DFT results

Si vacancy near the interface of nitrided SiO2 on Si(110), 8.4 Å into Si from interface 1, 4-fold Si-coordinated site / DFT-HSE06 (remark: one site in one model; this method missed its lab check) / E(+1/0) − E<sub>V</sub>, with E<sub>V</sub> of Si: 0.08 eV / separation of the Si conduction-band bottom from the +1/0 charge-state transition level, E<sub>CBM</sub> − ε: 1.05 eV / thermodynamic transition level ε(+1/0) relative to the valence band maximum of amorphous SiO<sub>2</sub>: 3.55 eV / E<sub>c</sub> − E(+1/0), amorphous SiO<sub>2</sub>: 3.92 eV / E(0/-1) − E<sub>V</sub>, with E<sub>V</sub> of Si: 0.77 eV / separation of the Si conduction-band bottom from the 0/-1 charge-state transition level, E<sub>CBM</sub> − ε: 0.35 eV